According to PBE, a (110)-oriented surface of cubic boron nitride (t_film = 3.8 Å) has a CBM depth below vacuum of 5.69 eV. Experimentally, BN (cubic, F-43m) has an electron affinity of -0.3 eV.
According to HSEsol, a (110)-oriented surface of AlSb (aluminium antimonide) (t_film = 4.4 Å) has a CBM depth below vacuum of 3.62 eV. In experiments on it, the electron affinity is 3.65 eV (single crystal, (110) face, photoelectric threshold minus gap).
At the HSE03 level, a (010)-oriented surface of monoclinic Al4AsSb3 (Cm, monoclinic) (t_film = 10.7 Å) shows a CBM depth below vacuum of 4.33 eV.
According to PBE+D3, the (010) surface of Si3GeC2 (Cc) (10.1 Å film) has a CBM depth below vacuum of 4.70 eV.
At the PBE+D3(BJ) level, a (10-10)-oriented surface of WZ aluminium arsenide (t_film = 10.5 Å) shows a CBM depth below vacuum of 3.63 eV. In the lab, AlAs (F-43m) shows an electron affinity of 3.5 eV (approximate value).
At the PBEsol level, a (11-20)-oriented surface of ferroelectric lithium metatantalate (R3c, rhombohedral) (t_film = 10.3 Å) shows a CBM depth below vacuum of 3.34 eV.
At the r2SCAN level, a (100)-oriented surface of tetragonal Ga2AlPAs2 (I-4m2, tetragonal) (t_film = 7.9 Å) shows a CBM depth below vacuum of 4.10 eV.
At the PBEsol level, a (11-20)-oriented surface of rhombohedral ZnSnAsSb (R3m, rhombohedral) (t_film = 4.3 Å) shows a CBM depth below vacuum of 4.27 eV.
At the LDA level, a sheet of rhombohedral GeCr2SiTe6 (R3, rhombohedral) (1-layer) shows a CBM depth below vacuum of 4.92 eV.
At the PBE level, a (11-20)-oriented surface of rhombohedral ScInAl2N4 (R-3m, rhombohedral) (t_film = 6.2 Å) shows a CBM depth below vacuum of 4.37 eV.
According to PBE+D3(BJ), a (110)-oriented surface of GaSb (gallium(III) antimonide) (t_film = 8.8 Å) has a CBM depth below vacuum of 4.02 eV. When it is measured, the electron affinity is 4.06 eV (single crystal, (110) face, photoelectric threshold minus gap).
According to PBEsol, the (11-20) surface of ScZnInO4 (R3m) (6.8 Å film) has a CBM depth below vacuum of 3.62 eV.
At the PBE level, a (100)-oriented surface of monoclinic GeSiN2O (P21, monoclinic) (t_film = 4.8 Å) shows a CBM depth below vacuum of 4.25 eV.
According to PBE+D3(BJ), a (001)-oriented surface of monoclinic MgSiO3 (magnesium metasilicate) (C2/m, monoclinic) (t_film = 5.6 Å) has a CBM depth below vacuum of 3.91 eV.
According to LDA, a (100)-oriented surface of orthorhombic SnGe (Pmma, orthorhombic) (8.6 Å thick hydrogen-passivated film) has a CBM depth below vacuum of 4.00 eV.
According to r2SCAN, the (110) surface of chalcopyrite CdSnAs2 (I-42d) (6.5 Å film) has a CBM depth below vacuum of 4.65 eV. Experimentally, CdSnAs2 (I-42d) has an electron affinity of 4.9 eV.
According to optB88-vdW, a (110)-oriented surface of orthorhombic Ta2O5 (ditantalum pentoxide) (Cmmm, orthorhombic) (t_film = 3.7 Å) has a CBM depth below vacuum of 4.13 eV. Measurements on Ta2O5 (phase not stated) find an electron affinity of 3.3 eV.
According to PBEsol, the (001) surface of LaNbO4 (I41/a) (8.6 Å film) has a CBM depth below vacuum of 2.95 eV.
At the PBE level, the (11-20) surface of ZrSiC2 (P63mc) (8.2 Å film) shows a CBM depth below vacuum of 2.72 eV.
According to AM05, a (11-20)-oriented surface of rhombohedral GaAlAsSb (R3m, rhombohedral) (t_film = 8.5 Å) has a CBM depth below vacuum of 3.81 eV.
According to PBEsol, a (010)-oriented surface of monoclinic Si2CGe (Cm, monoclinic) (t_film = 6.8 Å) has a CBM depth below vacuum of 4.71 eV.
At the PBEsol level, the (110) surface of MgZnO2 (P4/mmm) (12.7 Å film) shows a CBM depth below vacuum of 3.23 eV.
According to HSE06@PBE, a (100)-oriented surface of tetragonal SrHBr (strontium hydride bromide) (P4/nmm, tetragonal) (t_film = 6.3 Å) has a CBM depth below vacuum of 1.28 eV.
At the PBEsol level, a (100)-oriented surface of tetragonal HfSi4C5 (I-4, tetragonal) (t_film = 10.6 Å) shows a CBM depth below vacuum of 4.97 eV.